Simulation summary

We ran PBEsol on Na5As2H (P4mm) (gap: own, wavelength: 589, thickness: 500) and found that its calculated blueshift of the optical absorption onset from the electronic band gap is 0.07 eV, its calculated Kane energy at the minimum direct band gap is 3.48 eV, its index of refraction n for 589 nm light is 3.50 and its Δn(589 nm) is 0.026.